| compound | space group | functional | density of electronic states g(E) within roughly 0.2 eV on either side of the Fermi level [states/eV per atom] |
|---|---|---|---|
| hexagonal Au1 In1 Sc1 | #189 | r²SCAN+SOC | 0.264 |